formula; symmetry; system; theory; volume per atom [A^3/atom]
trigonal Ti₂CN; No. 156; -1.2% strain applied along the [0001] axis; PET-OMat-S (machine-learned potential); 10
cubic Pb₃SnO; No. 221; -; r²SCAN; 26
cubic Ru₄N; No. 221; -; GGA-PBEsol; 12
monoclinic ordered GeS₀.₆Se₁.₄; No. 8; -; PBE+D3(BJ); 21